Zr₂PdPt [Amm2, orthorhombic] by r2SCAN => reflectance at a wavelength of 450 nm 46 %, reflectance at a wavelength of 550 nm 50 %, reflectance at a wavelength of 633 nm 55 %, reflectance at a wavelength of 650 nm 55 %
AgIn₂ [I4₁/amd, tetragonal] by r2SCAN => reflectance at a wavelength of 450 nm 79 %, reflectance at a wavelength of 550 nm 82 %, reflectance at a wavelength of 633 nm 84 %, reflectance at a wavelength of 650 nm 84 %
Cu₄AgAu₃ [I4/mmm, tetragonal] by r2SCAN => reflectance at a wavelength of 450 nm 53 %, reflectance at a wavelength of 550 nm 64 %, reflectance at a wavelength of 633 nm 74 %, reflectance at a wavelength of 650 nm 78 %
PuTe [Pm-3m, cubic] by r²SCAN+rVV10 => reflectance at a wavelength of 450 nm 32 %, reflectance at a wavelength of 550 nm 31 %, reflectance at a wavelength of 633 nm 29 %, reflectance at a wavelength of 650 nm 28 %